DFT results

At the RPBE//rev-vdW-DF2 level, the reaction Al(CH3CH(CH2)CH3)(iPr-amd)* → Al(iPr-amd)* + CH3CH(CH2)CH3* on Al/Co-terminated CoAl(110) (iPr-amd: N,N'-diisopropylacetamidinate) (remark: this method puts whole depositions too far uphill) shows an energy of reaction with all species adsorbed separately of -0.74 eV.

At the rev-vdW-DF2//r2SCAN+rVV10 level, the reaction AlMe3 → C3H8Al* + H* (by C-H scission; AlMe3 = trimethylaluminium) at a full inhibitor layer of acetic acid (bound by AcOH → C2H3O2* + ½ H2; 7.6 per nm²), less one molecule per cell, on Ru(0001) (clean surface) (in-plane cell area 1.57 nm²) (remark: not checked against measurements; the inhibitors move aside, over an unknown barrier) shows a ΔEr for forming the adsorbed products from the non-interacting reactants of -0.78 eV.

At the optB88-vdW//rev-vdW-DF2 level, H2O* + O* → 2 OH* on the Rh(211) surface (remark: not checked against measurements) shows an energy of reaction with all species adsorbed separately of -0.62 eV.

At the RPBE//r2SCAN+rVV10 level, the reaction O-H* + O-SiH2(NHtBu)* → (O)2SiH2* + tBuNH2 (later ligand exchange; following O-H* + SiH2(NHtBu)2 → O-SiH2(NHtBu)* + tBuNH2; the grafted Si is bonded to one O of the surface) on amorphous SiO2 with 4.1 OH/nm² (in-plane supercell area 1.45 nm²) (remark: not checked against measurements; one patch of a glass that a learned potential made) shows a reaction energy to separated products at the most favorable site found of -0.45 eV.

At the r2SCAN+rVV10//rev-vdW-DF2 level, SiF2I2* dissociation to SiFI2* + F* on the NiSi(111) surface exposing both Ni and Si (remark: not checked against measurements) shows an energy of reaction with all species adsorbed separately of -1.57 eV.

According to rev-vdW-DF2, the Co(PF3)3* fragmentation step giving Co(PF3)2* + PF3* on a CoSi(100) slab with an Co/Si mixed termination (remark: this method puts whole depositions too far uphill; a bond is so stretched that an adsorbate may be little more than its pieces) has an energy of reaction with all species adsorbed separately of -1.13 eV.

According to HSE06-D3(BJ)//r2SCAN+rVV10 with a CCSD(T) cluster correction, the reaction N-H* + SiH2Cl2 → N-SiHCl2* + H2 (first ligand exchange) on NH2/NH-terminated β-Si3N4(0001) (6.0 and 6.0 nm⁻², respectively) (A_cell = 1.50 nm²) (remark: not checked against measurements; other bonds change too) has an energy of reaction ΔEr (reactants and products both separated) of -1.10 eV, a ΔE (separated reactants → adsorbed products, before desorption) of -1.18 eV and a desorption energy of the gas-phase product of 0.07 eV.

According to rev-vdW-DF2, the reaction Co(CO)* → Co* + CO* on Co(0001) (remark: this method puts whole depositions too far uphill) has an energy of reaction with all species adsorbed separately of -0.07 eV.

According to rev-vdW-DF2//r2SCAN+rVV10, the reaction Ru(EtCp)2 → C14H17Ru* + H* (by C-H scission; Ru(EtCp)2 = bis(ethylcyclopentadienyl)ruthenium) at a full inhibitor layer of 3-hexyne (bound by hexyne → C6H9* + ½ H2; 3.3 per nm²) on Mo(110) (clean surface) (in-plane cell area 1.54 nm²) (remark: not checked against measurements; the inhibitors move aside, over an unknown barrier) has a ΔEr for forming the adsorbed products from the non-interacting reactants of 0.45 eV.

According to RPBE//rev-vdW-DF2, the reaction BH2OCH(CH2N(CH3)2)(CH3)* → BHOCH(CH2N(CH3)2)(CH3)* + H* on Ni(111) (remark: not checked against measurements) has an energy of reaction with all species adsorbed separately of -0.39 eV.

At the r2SCAN+rVV10//rev-vdW-DF2 level, the reaction CHOH* → COH* + H* on Si-terminated Mo3Si(110) (remark: not checked against measurements) shows an energy of reaction with all species adsorbed separately of 0.55 eV.

At the optB88-vdW//rev-vdW-DF2 level, cyclo[CH(SiCl3)CHCHCHCH]* -> (Cp)* + SiCl3* on Si-terminated TaSi2(10-12) (remark: not checked against measurements) shows an energy of reaction with all species adsorbed separately of -0.24 eV.

At the r2SCAN+rVV10//rev-vdW-DF2 level, the reaction SiHBr2* → SiBr2* + H* on Si-terminated tetragonal MoSi2(112) (remark: not checked against measurements) shows an energy of reaction with all species adsorbed separately of -0.34 eV.

At the rev-vdW-DF2 level, the reaction Ni(Me-amd)2* → Ni(CH3NC(CH3)NCH2)(Me-amd)* + H* on Al/Ni-terminated NiAl(110) (Me-amd: N,N'-dimethylacetamidinate) (remark: this method puts whole depositions too far uphill) shows an energy of reaction with all species adsorbed separately of 0.32 eV.

At the optB88-vdW//rev-vdW-DF2 level, the reaction Ta(N(CH3)2)N* → TaN* + N(CH3)2* on N-terminated ε-TaN(10-11) (remark: this method puts whole depositions too far uphill) shows an energy of reaction with all species adsorbed separately of 0.07 eV.

At the r2SCAN+rVV10//rev-vdW-DF2 level, Ti(CH3)Cl* dissociation to Ti(CH3)* + Cl* on the TiN(100) surface exposing both N and Ti (remark: this method puts whole depositions too far uphill) shows an energy of reaction with all species adsorbed separately of 1.52 eV.

According to r2SCAN+rVV10, the reaction HfCl4 → HfCl3* + Cl* at a full inhibitor layer of butylamine (bound by BuNH2 → C4H10N* + ½ H2; 6.1 per nm²), less one molecule per cell, on bare W(110) (1.48 nm² cell) (remark: not checked against measurements; the inhibitors move aside, over an unknown barrier) has a ΔEr for forming the adsorbed products from the non-interacting reactants of 0.07 eV.

According to RPBE//r2SCAN+rVV10, the reaction RuO4 → RuO3* + O* (dissociative adsorption) on clean (111) surface of Al (in-plane supercell area 1.10 nm²) (remark: not checked against measurements; other bonds change too) has an E(product) − E(separated reactants) of -8.04 eV.

According to RPBE//rev-vdW-DF2, the reaction Ta(Cp)* → Ta* + (Cp)* on Al-terminated Al3Ta(110) (remark: this method puts whole depositions too far uphill) has an energy of reaction with all species adsorbed separately of 2.18 eV.

At the rev-vdW-DF2//r2SCAN+rVV10 level, the reaction aniline → NHPh* + H* (by N-H scission) on a-Al2O3 with 7.2 F/nm² (in-plane cell area 1.11 nm²) (remark: not checked against measurements; one patch of a glass that a learned potential made; the slab has a lower form) shows a ΔEr for forming the adsorbed products from the non-interacting reactants of -0.31 eV.

According to RPBE//rev-vdW-DF2, the reaction Ru(acac)(CO)2* → Ru(acac)(CO)* + CO* on Al-terminated RuAl(100) (acac: acetylacetonate) (remark: this method puts whole depositions too far uphill) has an energy of reaction with all species adsorbed separately of 0.94 eV.

According to HSE06-D3(BJ)//r2SCAN+rVV10, the reaction Cl* + AsH3 → AsH2* + HCl on Cl-terminated Si(100)-(2×1), one Cl per surface dimer atom (in-plane cell area 1.18 nm²) (remark: not checked against measurements; the gaseous product is hardly bound there) has a ΔEr for forming the adsorbed products from the non-interacting reactants of 0.32 eV.

According to optB88-vdW//r2SCAN+rVV10, the reaction [C4H9S]* + Hf(NMe2)4 → NMe2* + [C4H9S]Hf(NMe2)3 (Hf(NMe2)4 = tetrakis(dimethylamido)hafnium) at a full inhibitor layer of butanethiol (bound by BuSH + OH* → C4H9S* + H2O; 5.2 per nm²), less one molecule per cell, on amorphous InGaZnO4 with 6.9 OH/nm² (in-plane cell area 1.16 nm²) (remark: not checked against measurements; one patch of a glass that a learned potential made; the slab has a lower form) has a ΔEr for forming the adsorbed products from the non-interacting reactants of -0.05 eV and a reaction energy including product desorption, relative to the separated reactants of 1.00 eV.

According to optB88-vdW//rev-vdW-DF2, the elementary step AlH(CH3)2* + IrCl(CO)3* → AlH(CH3)2Cl* + Ir(CO)3* on Al/Ir-terminated IrAl(110) (remark: this method puts whole depositions too far uphill; a bond is so stretched that an adsorbate may be little more than its pieces) has an energy of reaction with all species adsorbed separately of -0.80 eV.

According to r2SCAN+rVV10//rev-vdW-DF2, CH3CCH* dissociation to CH3CC* + H* on Si-terminated RhSi(011), a MnP-type structure indexed with b < a < c (remark: not checked against measurements) has an energy of reaction with all species adsorbed separately of 0.57 eV.

According to ωB97M-V//r2SCAN+rVV10, the reaction Hf(NMe2)4 → HfC8H24N4(H)* (in which the surface's O-H bond parts, with what it took from the surface in brackets; Hf(NMe2)4 = tetrakis(dimethylamido)hafnium) at a full inhibitor layer of trimethoxy(phenyl)silane (bound by SiPh(OMe)3 + H* → SiC8H11O2* + CH4O; 2.5 per nm²) on amorphous HfO2 with 6.7 OH/nm² (in-plane cell area 1.19 nm²) (remark: not checked against measurements; a product has no bond to the surface, and might desorb; a surface atom is drawn up, over an unknown barrier; one patch of a glass that a learned potential made) has a ΔEr for forming the adsorbed products from the non-interacting reactants of 0.58 eV.

At the r2SCAN+rVV10 level, the reaction Hf(OiPr)4 → C12H27HfO4* + H* (by C-H scission; Hf(OiPr)4 = tetraisopropoxohafnium) on Cu(111) (clean surface) (in-plane cell area 1.48 nm²) (remark: not checked against measurements) shows a ΔEr for forming the adsorbed products from the non-interacting reactants of -1.32 eV.

At the r2SCAN+rVV10//rev-vdW-DF2 level, the reaction Ir(hfac)* + O* → Ir(CF3C(O)CC(CF3)O)* + OH* on Ir(211) (hfac: hexafluoroacetylacetonate) (remark: this method puts whole depositions too far uphill) shows an energy of reaction with all species adsorbed separately of 0.17 eV.

At the RPBE//rev-vdW-DF2 level, the reaction Al(CH3CH(CH2)CH3)3I* + TiI3* → Al(CH3CH(CH2)CH3)2I* + Ti(CH3CH(CH2)CH3)I3* on Al-terminated γ-TiAl(110) (remark: this method puts whole depositions too far uphill) shows an energy of reaction with all species adsorbed separately of 0.23 eV.

According to rev-vdW-DF2, the reaction chd* → cyclo[CH2CHCHCHCHCH]* + H* on Si-terminated C54-TiSi2(111) (chd: 1,3-cyclohexadiene) (remark: not checked against measurements) has an energy of reaction with all species adsorbed separately of 0.21 eV.

At the HSE06-D3(BJ)//r2SCAN+rVV10 level, the reaction MoCl5 → MoCl4* + Cl* at a full inhibitor layer of butanethiol (bound by BuSH + OH* → C4H9S* + H2O; 4.1 per nm²) on a-WO3 surface (4.1 OH nm⁻²) representing the native oxide of tungsten (in-plane cell area 1.46 nm²) (remark: not checked against measurements; one patch of a glass that a learned potential made) shows a ΔEr for forming the adsorbed products from the non-interacting reactants of -1.28 eV.

At the HSE06-D3(BJ)//r2SCAN+rVV10 level, the ligand transfer F* + GeCl4 → Cl* + GeFCl3, which hands Cl to a top Ga atom (originally bonded to 3 F and 2 O) on fluorinated beta-Ga2O3(010), 11.6 F/nm² (1.37 nm² slab cell) (remark: not checked against measurements; the ligand ends on another atom; the surface is metastable, as it has a lower form) shows a reaction energy at infinite separation of both reactants and products of -0.27 eV and a product desorption energy of 0.31 eV.